Simulation summary

At the HSE06 hybrid DFT level, Cu3BS4 in I-42m shows a calculated VBM–CBM gap of 0.0 eV. According to DFT (PBEsol), ferrous sulfide in P-6m2 (at p = 12 GPa) (remark: not the ground state) has a unit cell dimension a of 3.074 Å, a unit-cell edge length c of 2.865 Å, a density ρ of 6.226 g cm⁻³, a ⟨dNN⟩ of 2.281 Å, a minimum first-shell distance around Fe of 2.281 Å and a longest Fe bond length in the first coordination shell of 2.281 Å. When FeS (α, P-62c) at ambient pressure is measured, the density is 4.74 g/cm³. According to HSE06 hybrid DFT, Co4Fe3Ni in P-4m2 (at p = 3 GPa) has a net magnetization of 2.1 μB/atom. According to PET-OMat-S (machine-learned potential), Hf4Ni in Ibam (remark: without LO-TO splitting) has a highest phonon wavenumber at q = 0 (without LO–TO splitting) of 235 cm^-1. According to r2SCAN meta-GGA, AuAl8 in I4/mmm has a mean atomic volume of 16 Å³ per atom. According to MS-PBEl, W2MnTe4Se2 in P3m1 (remark: not the ground state; doubtful: it includes the strain energy of another functional's geometry) has an E_f of -0.2 eV atom⁻¹. According to HSE06 hybrid DFT, hafnium orthosilicate in I41/amd ([001] axis strained uniaxially by +0.5%) (remark: doubtful: two programs disagree under PBEsol) has a directionally averaged hole effective mass (harmonic mean) of 2.214 m_0. At the PET-MAD-S 1.6 (machine-learned potential) level, Rh3Zn2Sb in P-3m1 (-2.4% uniaxial strain along [11-20], other dimensions held) shows an E_strain of 7.024 meV atom⁻¹ and a stress along the uniaxial loading direction (positive for tension) of -6.756 GPa. According to DFT (PBEsol), Cd4MnPd5 in P4/mmm (FM spin arrangement) has a DOS near EF (about ±0.4 eV) of 0.329 states/eV per atom, a spin polarization P close to the Fermi level of -10.18 % and a highest spin moment of any atom of 3.873 Bohr magnetons. At the SOGGA11 level, MgZrS2 in P63/mmc (on the lattice of MgZrSe2) shows an elastic modulus C33 of 129.0 GPa, an elastic modulus C44 of 33.97 GPa, a Hill-averaged Poisson ratio of 0.199, a longitudinal sound speed in the polycrystalline material of 5.374 km/s, an isotropic aggregate VS of 3.296 km/s and a Debye characteristic temperature from elastic data of 397.4 K. At the PBEsol+DMFT level, CuClI in P-1 ([100] axis strained uniaxially by -0.75%) shows a largest local d moment surviving at long times in the paramagnet of 0.014 Bohr magnetons, a highest instantaneous on-site magnetic moment of the d electrons of 0.301 Bohr magnetons and a mass enhancement m*/m of 1.002. According to HSE06 hybrid DFT, MgHgBe2Te4 in R3m (remark: doubtful) has a me* of 0.15 m_0. According to HSE06 hybrid DFT, PbVF6 in R-3m has a highest spin moment of any atom of 0.954 Bohr magnetons. At the SevenNet-l3i5 (machine-learned potential) level, SrCoIn in Pnma (lattice parameters set to SrIrIn values) shows a G_VRH of 9.79 GPa, a polycrystalline Young's modulus (Hill) of 27.09 GPa, a Hill-averaged Poisson ratio of 0.383, a longitudinal sound speed in the polycrystalline material of 2.955 km/s, an isotropic aggregate VS of 1.286 km/s and a Debye characteristic temperature from elastic data of 149.0 K. According to r2SCAN meta-GGA, NaLi2CrF6 in R-3 has a density ρ of 3.088 g cm⁻³, a ⟨dNN⟩ of 1.926 Å, a unit cell dimension a of 5.214 Å, a unit-cell edge length c of 13.90 Å and an average Cr-site bond length (6 nearest neighbors) of 1.916 Å. According to HSE06 hybrid DFT, LiAlSiGeO6 in P2 (+0.5% equibiaxial strain in (010)) has a longest Li bond length in the first coordination shell of 2.019 Å and a strain perpendicular to the (010) plane of -0.716 %. According to DFT (PBEsol), FePtPdNi5 in P4/mmm (remark: doubtful) has an E_MAE (easy axis > 0) of -0.079 meV atom⁻¹ and a magnetocrystalline anisotropy energy density (positive for an easy axis) of -1.085 MJ/m³. At the HSE06@PBE level, BaSrNH in Cm (+1% equibiaxial strain in (010)) shows a calculated VBM–CBM gap of 2.8 eV. At the DFT (PBEsol) level, Al3S4 in Cmmm (remark: without LO-TO splitting) shows a highest phonon wavenumber at q = 0 (without LO–TO splitting) of 437 cm^-1. At the r2SCAN meta-GGA level, Mn3Si in Fm-3m (-0.5% biaxial strain in the (001) plane) shows a net magnetization of 1.8 μB/atom. According to DFT (PBEsol), Ru6CoNi3 in P4mm (-3.6% equibiaxial strain in (001)) has a calculated VBM–CBM gap of 0.0 eV. At the DFT-LDA level, BiMnF6 in R-3 (remark: doubtful: it includes the strain energy of another functional's geometry) shows an E_f of -2.5 eV atom⁻¹. According to DFT (PBEsol), BaBi in P63/mmc has a softest optical mode frequency at q = 0 (negative if unstable) of -66.91 cm^-1. At the DFT (PBEsol) level, Ga5Al2Sb7 in I-4m2 shows a calculated VBM–CBM gap of 0.3 eV.